Simulation summary

- AlTaS₄ (space group Cmmm), +1% uniaxial strain along [100]: PBEsol unit-cell edge length a 8.090 Å, cell parameter along the b axis 8.458 Å, lattice constant c 3.428 Å, theoretical density 4.760 g/cm^3, average nearest-neighbor distance 2.370 Å, shortest center-to-vertex distance in the S coordination polyhedron 2.329 Å
- ZrWSi₂ (space group Pmmm), at 9 GPa: r2SCAN unit-cell edge length a 3.475 Å, cell parameter along the b axis 3.874 Å, lattice constant c 4.528 Å, theoretical density 9.025 g/cm^3, average nearest-neighbor distance 2.602 Å, shortest center-to-vertex distance in the Si coordination polyhedron 2.602 Å